Calculated properties

hybrid DFT (HSE06) predicts that carbon on the oxygen site (C_O) in Ca₄IrO₆ (R3̄c) (1 of 24 replaced) has a theoretical maximum gap around the Fermi energy of 1.839 eV, a theoretical HOMO-LUMO energy gap ΔEHL of 0.457 eV, a total spin magnetic moment of the cell of 2 Bohr magnetons and a maximum local spin moment of 0.564 Bohr magnetons.